First-principles data

formula, space group, system, functional, remark, result
step HfCl4* + SiCl3* → HfCl3* + SiCl4* on the Si-terminated (210) facet of HfSi (axes b < c < a), -, -, RPBE//rev-vdW-DF2, further bonds break past the saddle, activation barrier from the separately adsorbed reactants 2.14 eV
gaseous GeF4(SMe2), -, name: (dimethyl sulfide)tetrafluorogermanium, G0W0@ωB97X-D3(BJ)//ωB97X-D3(BJ), -, "binding energy of occupied level 13 (counted from the highest, with levels of like energy grouped) 17.0 eV; binding energy of occupied level 14 (counted from the highest, with levels of like energy grouped) 17.2 eV; binding energy of occupied level 15 (counted from the highest, with levels of like energy grouped) 19.7 eV"
"CH2OH* on F-precovered Rh(111), 11.9 F nm⁻²", -, 1.01 nm² cell, rev-vdW-DF2, "this method missed its lab check on clean surfaces; includes a transfer of charge that depends on the cell, and is probably overstated", "formation energy (against CH4(g), H2O(g) and H2(g)) -0.05 eV"
hydroxylated α-Al2O3(0001) surface with 15.3 bridging OH groups per nm², -, "band of the Al-O stretch of OH bonded to two Al and Mo (mixed with the Al-O stretch of O bonded to two Al and Mo; one mode per cell) at the reacting site after the step O-H* + O-MoF5* → (O)2MoF4* + HF (earlier: MoF6 binds at O-H and loses F as HF), 1.4 nm² cell", r2SCAN+rVV10, "such values missed their lab check in r2SCAN+rVV10; the product may have lower forms; less sure, as it couples to atoms that were held", harmonic wavenumber 646 cm-1
reaction Ni(CH2CHCH2)2* → Ni(CH2CHCH2)(CH2CCH2)* + H* on Ni-terminated δ-Ni2Si(100) (axes b < a < c) precovered with 2.9 N(CH3)2 per nm², -, 1.05 nm² cell, rev-vdW-DF2, "this method missed its lab check on clean surfaces' barriers; the layer rearranges into a higher form than its reference, and a lower one may exist", energy of the transition state relative to the gas-phase reactant -0.60 eV
amorphous In-Ga oxide (In:Ga = 1:5), -, "O atom (bonded to 3 Ga; 3.21 Å from the defect) at an O vacancy (charge 0; the missing O was bonded to 3 Ga; nearest metals Ga at 1.4 Å, Ga at 1.8 Å, Ga at 2.2 Å, Ga at 3.4 Å and Ga at 3.4 Å)", LAK on r2SCAN geometries, such values missed their lab check; a learned potential made the glass, quadrupole coupling C_Q of ¹⁷O 4.95 MHz
interstitial H in amorphous In-Ga-Zn oxide (In:Ga:Zn = 3:1:1), -, 168-atom sample no. 8, HISS, "a learned potential made the glass; the activation energy is too high, to judge by measurements", long-range migration barrier from the deepest site (charge +1) 1.43 eV
"hydroxylated anatase TiO2(001), with 4.7 terminal OH per nm²", -, "surface Ti atom (bonded to 5 O, and to O of the adsorbate; 1.5 Å below the adsorbate-free surface's top heavy atom) beside intact adsorbed EtCOOH, coverage 0.78 per nm²", r2SCAN ΔSCF on r2SCAN+rVV10 geometries, "the real surface's full reconstruction is left out; its calibration, in a metal, may not carry over; less sure for a transition metal in a compound", "core-level Ti 2p3/2 binding energy (from the vacuum level of the adsorbate-free surface, calibrated to one measured line) 463.69 eV"
hydrogen at an interstitial site near the junction of orthorhombic-phase Hf0.5Zr0.5O2(100) and amorphous Al2O3, -, "1.4 Å into the orthorhombic Hf0.5Zr0.5O2 from interface 1, bonded to 1 O + 1 Zr at charge +1, bonded to 2 Hf + 1 Zr at charge -2", HSE, "one site in one model; a metastable level; the H stays a proton, with its electrons on the stack's own atoms; this method missed its lab check", transition level above valence band of orthorhombic Hf0.5Zr0.5O2 (+1/0) 5.36 eV; transition level below conduction band of orthorhombic Hf0.5Zr0.5O2 (+1/0) 0.20 eV; transition level above valence band of amorphous Al2O3 (+1/0) 5.06 eV; transition level below conduction band of amorphous Al2O3 (+1/0) 0.38 eV; transition level above valence band of orthorhombic Hf0.5Zr0.5O2 (0/-1) 2.72 eV; transition level below conduction band of orthorhombic Hf0.5Zr0.5O2 (0/-1) 2.84 eV
bare ZrO2(-111) in the monoclinic phase, -, "reaction Ti(OiPr)4 → Ti(OiPr)3* + OiPr* (dissociative adsorption), 1.33 nm² cell", HSE06-D3(BJ)//r2SCAN+rVV10, -, "computed gap of the thin slab with its surface states (before the step) 5.25 eV; highest occupied level of the slab (before the step, relative to vacuum) -7.57 eV; lowest unoccupied level of the slab (before the step, relative to vacuum) -2.32 eV; computed gap of the thin slab with its surface states (with the products adsorbed) 4.35 eV"
OH-terminated α-cristobalite SiO2(101) with 4.9 single Si-OH groups per nm², -, "band of the torsion of OH bonded to Hf (one mode per cell) at the reacting site before the step Hf-O-H* + AlMe3 → Hf-O-AlMe2* + CH4 (earlier: HfCl4 binds at O-H and loses Cl as HCl, then H2O replaces the grafted group's Cl with OH, releasing HCl (three times)), 1.6 nm² cell", r2SCAN+rVV10, "less sure, as it couples to atoms that were held", share of the named motion in the band 76 %
Al1 As4 In3, #215, "Bi replacing In, an ordered alloy", HSE, a charge may not be stable, highest stable charge 2 e
otherwise pristine AlAs(110) surface, -, "reaction CH3* + H* → CH4(g) (recombinative desorption) at two top atoms that face each other across a trough (Al-CH3 and As-H), 1.36 nm² cell", HSE06-D3(BJ)//r2SCAN+rVV10, not checked against measurements, "reaction energy (to the separated products) -0.34 eV; reaction energy (to the adsorbed products, before desorption) -0.58 eV; desorption energy of the gaseous product 0.25 eV"
"fluorinated wurtzite ZnO(10-10), with 11.9 F per nm²", -, "surface Zn atom (bonded to 3 F and O, and to Cl of the adsorbate; 1.3 Å below the adsorbate-free surface's top heavy atom) beside intact adsorbed MoO2Cl2, coverage 0.75 per nm²", PBEsol ΔSCF on r2SCAN+rVV10 geometries, "its lab check passed, but had no case like this; the surface is metastable, as it has a lower form; partly dissociated, with a bond stretched by over 18%; at best metastable, as a reacted form is lower; a bond of the surface opens", core-level Zn 2p3/2 binding-energy shift (relative to the substrate's own line) 0.28 eV
one Ti atom adsorbed on the Ta(110) slab with an applied equibiaxial tensile strain of 3%, -, -, GGA-PBEsol, not checked against measurements; functionals disagree on its spin, hopping diffusion barrier in the easiest direction 0.376 eV
4H-silicon carbide, #186, "Zn replacing Si, 4H polytype, hexagonal (h) Si site, charge -1, 1 unpaired electron", GGA-PBEsol, "its small supercell probably lowers the symmetry; rough, as its electronic state depends on the k-points; sensitive to a small gap between the defect's levels", on-site force constant of Zn (softest direction) 8.9 eV/Å²; on-site force constant of Zn (intermediate direction) 12.6 eV/Å²; on-site force constant of Zn (stiffest direction) 13.4 eV/Å²
sinoite (disilicon dinitride oxide), -, "Ni replacing Si, charge -2, spin 1, about C1 symmetry, nucleus: O with 1 Si at 1.57 Å and 1 Ni at 1.88 Å, 1.88 Å from the atom with the most spin", r2SCAN on HSE06 geometries, in a test radical the isotropic part was over 25% off the all-electron value, isotropic ¹⁷O hyperfine coupling a -16.8 MHz; axial ¹⁷O hyperfine coupling b (A∥ = a + 2b) -2.67 MHz
A-type lanthanum oxide, -, "H interstitial neighboring a native O interstitial, charge +1, at a 6-fold site of O, C1 symmetry, local vibrational mode: the 2nd highest of 4, a bend or wag of H across its bond to O", HSE06 at r2SCAN's lattice, -, harmonic wavenumber 1109 cm-1
titanium, #194, "Cd diffusing by the vacancy mechanism, on Ti's site, paired with a vacancy of Ti", r²SCAN, a structure wasn't relaxed in its final electronic state, magnetic moment of Cd (at the transition state) 0.02 μB; relaxation volume (at the transition state) -3.0 Å³; shortest Cd-Ti distance (at the transition state) 2.69 Å
"the aqueous cleavage of the Zn-O bond of Zn(OH)(H2O)2-OZn(OH)(H2O)2 (a cluster model of an oxide of In, Ga, Zn or Sn, such as IGZO or ITO) by two HF", -, "3 further explicit waters, etchant at 1 mol/L, its parts already together, an alternative to the lowest path found, a path on which the metal first binds the new group", PBE0-D3(BJ)/SMD//B3LYP-D4, "this method missed its lab check; the metal has fewer neighbors than in many solids, so may react far more easily than its film; the metal may hold too few waters; ωB97M-V's barriers on metals are below measured ones; forms with a further bridge, which can be much lower, were left out", Gibbs energy barrier at 25 °C (largest rise from the reactants or any minimum reached first) 29.9 kJ/mol
amorphous In-Ga-Zn-O (In:Ga:Zn = 1:2:1), -, "O atom (bonded to 1 In, 1 Ga and 2 Zn at 1.81 to 2.24 Å), defect-free, quenched sample 5", LAK on r2SCAN geometries, such values missed their lab check; a learned potential made the glass, quadrupole coupling C_Q of ¹⁷O 1.85 MHz
a-Al2O3/a-InGaZnO4 stack, -, "O vacancy with added F (charge +1; 0.7 Å into the amorphous Al2O3 from the interface; nearest its centre are F at 0.0 Å, Al at 1.9 Å and Al at 1.9 Å) in a stack", PBEsol on HSE06 geometries, atoms' shifts narrowly missed their lab check; one small model of the interface; includes a wider rearrangement of the stack, "initial-state Al 2p binding-energy shift caused by the defect (one atom 1.9 Å from the defect's centre, the lower in value of 2 sorts there) 0.34 eV; initial-state Al 2p binding-energy shift caused by the defect (one atom 1.9 Å from the defect's centre, the higher in value of 2 sorts there) 0.48 eV; initial-state O 1s binding-energy shift caused by the defect (one atom 2.5 Å from the defect's centre, the lower in value of 2 sorts there) 0.26 eV; initial-state O 1s binding-energy shift caused by the defect (one atom 2.5 Å from the defect's centre, the higher in value of 2 sorts there) 0.32 eV; initial-state O 1s binding-energy shift caused by the defect (one atom 2.6 Å from the defect's centre) 0.20 eV; initial-state O 1s binding-energy shift caused by the defect (one atom 2.7 Å from the defect's centre) 0.14 eV"
SiH2Cl adsorbed on Si-terminated TaSi2(10-12) precovered with 9.2 Cl per nm², -, 1.53 nm² cell, r2SCAN+rVV10//rev-vdW-DF2, "the same calculation in rev-vdW-DF2 missed its lab check on clean surfaces; the surface itself rearranges; the layer rearranges into a higher form than its reference, and a lower one may exist; the layer has a lower arrangement that the search missed; may include a further rebuilding of the surface; the layer is metastable", "formation energy (against SiH4(g), HCl(g) and H2(g)) -0.44 eV; change in adsorption energy from the clean surface (positive if weaker) 1.42 eV"
polar orthorhombic (Pca21) HfO2 with Y on 12.5% of the cation sites and compensating vacancies on 3.12% of the O sites, -, "(111) film at -2% biaxial strain, one quasi-random Hf28Y4O62 cell", r²SCAN, not checked against measurements, mean static permittivity (at fixed strain) 21.3; static permittivity normal to the film (at fixed strain) 22.3; mean optical permittivity 4.57; static permittivity along the long axis a (at fixed strain) 18.9; static permittivity along b (at fixed strain) 22.0; static permittivity along the polar axis c (at fixed strain) 22.9
reaction Pt(CH3)2(cod)* + O* → Pt(cyclo[CH2CH2CHCHCH2CHCHCH])(CH3)2* + OH* on Pt(111), -, "cod: 1,5-cyclooctadiene", r2SCAN+rVV10//rev-vdW-DF2, the same calculation in rev-vdW-DF2 missed its lab check, activation barrier from the separately adsorbed reactants 1.12 eV
process SiF3(SbH2) + H2O → SiF3(OH) + SbH3 in the aqueous phase, -, "undissociated molecules at 1 mol/L in pure water, no explicit solvent", DLPNO-CCSD(T)/CBS//B3LYP-D4 plus ωB97M-V/SMD solvation, checked against only a few measurements, Gibbs energy of reaction at 25 °C -85.4 kJ/mol
intact Si–O bond near the interface of HfO2/SiO2 on Si0.75Ge0.25(001) strained to match Si, -, "1.7 Å into the amorphous SiO2 from interface 1, the upper (001) face of Si0.75Ge0.25 against SiO2, total charge 0, reaction: among the atoms of Si-O + H2O, a step that breaks Hf-O and O-H and forms O-H and Si-O", HISS, one path at one site in one model; an end point may not be fully relaxed; not checked against measurements, reaction energy (final less initial state) 2.53 eV
Si on Ti's site in a stack of amorphous Al2O3 between TiN(001) electrodes with 5.2 more O per nm², -, "1.0 Å from the electrode's outer plane at interface 1, at a site bonded to 5 N + 1 O, 8.6×10¹³ per cm²", GGA-PBEsol, one site in one model; the defect moves or rebonds away from this site, Bader charge of the Si atom 3.10 e
an α-In2Se3-type monolayer of Al2Se3, -, "in a form with sixfold metals and the middle anion off-centre, on its own relaxed lattice", GGA-PBEsol, not checked against measurements, energy relative to the polar form -8.57 meV per 5-atom cell
an O vacancy near the interface of Al2SiO5 on GaN(0001), -, "1.1 Å into the amorphous Al2SiO5 from interface 2, the N face, (000-1), of GaN against Al2SiO5", HSE, one site in one model; shallow levels aren't counted; a lower structure may be missing, stable charge with the Fermi level at the VBM of GaN 2 e; stable charge with the Fermi level at the CBM of GaN 0.00 e
nitrogen vacancy near the HfO2/GaN(0001) interface, -, "0.9 Å into the GaN from interface 2, the N face, (000-1), of GaN against HfO2, at a site bonded to 3 Ga + 1 Hf", HSE, one site in one model, "net spin moment (charge state -1) 0.00 μB; shortest distance across the vacancy, Ga-Ga (charge state -1) 2.68 Å"
Mg1 Se2 Zn1, #115, "Al replacing Zn, an ordered alloy", HSE, this method missed its lab check, highest stable charge 1 e; lowest stable charge 0.00 e